| formula | functional | remark | result |
|---|---|---|---|
| Pt on an AlN(10-10) substrate | DFT (r2SCAN) | - | interfacial energy σ 2.01 J m-2 |
| HfTe<sub>3</sub>(001) grown on Cu<sub>3</sub>Al(100) | r2SCAN+rVV10 | - | work per unit area to separate the interface into two free surfaces 0.83 J m-2; shortest interfacial contact distance 2.65 Å; contact potential difference Φ(film) − Φ(substrate) 0.18 eV |
| Nb<sub>4</sub>N<sub>5</sub> on an InGaP<sub>2</sub>(001) substrate | DFT (r2SCAN) | - | interfacial energy σ 1.58 J m-2 |
| ThSe(100) grown on NaMgAs(001) | r2SCAN+rVV10 | this method failed a lab check: work of separation | work per unit area to separate the interface into two free surfaces 0.86 J m-2 |
| Fd-3m LaPt2(111) on P21212 As2SO6(001) | r2SCAN+rVV10 with HSE06 band edges | this method failed a lab check: a barrier's change between two metals on one substrate | barrier height Φ<sub>Bn</sub> 3.10 eV; barrier height Φ<sub>Bp</sub> 2.62 eV |
| Er<sub>3</sub>Si<sub>5</sub> on a Si(110) substrate, with B segregation | r2SCAN with HSE06 band edges | this method failed its lab check; 4f levels left out | barrier height Φ<sub>Bn</sub> 0.62 eV; barrier height Φ<sub>Bp</sub> 0.50 eV |
| Zr<sub>5</sub>Si<sub>3</sub> on a Si(100) substrate, with Au segregation | DFT (r2SCAN) | - | interfacial energy σ 0.80 J m-2 |
| NiAs on a β-Ga<sub>2</sub>O<sub>3</sub>(010) substrate | DFT (r2SCAN) | - | interfacial energy σ 1.68 J m-2 |
| C-type Pr<sub>2</sub>O<sub>3</sub>(110) grown on Mg<sub>2</sub>Ge(110) | r2SCAN+rVV10 | - | work per unit area to separate the interface into two free surfaces 1.41 J m-2; shortest interfacial contact distance 1.89 Å; interfacial dipole -2.28 eV |
| crystalline TiWN<sub>2</sub> deposited on HfO<sub>2</sub> | DFT (r2SCAN) | a learned potential made the glass | Φ<sub>m</sub> of the separated electrode 3.157 eV; rigid work of separation 2.355 J m-2 |
| rhombohedral LaAlO<sub>3</sub>(10-14) (distorted by relaxation) grown on RuO<sub>2</sub>(100) | r2SCAN+rVV10 | an idealized interface; this method failed its lab check | frozen-ion inverse interfacial capacitance 1.2 m²/F; ΔEOT (frozen ions) 0.4 Å |
| BaMg<sub>2</sub>Sb<sub>2</sub>(10-11) grown on Ca<sub>3</sub>PN(100) | r2SCAN+rVV10 | - | work per unit area to separate the interface into two free surfaces 1.05 J m-2; shortest interfacial contact distance 2.01 Å; interfacial dipole 0.81 eV |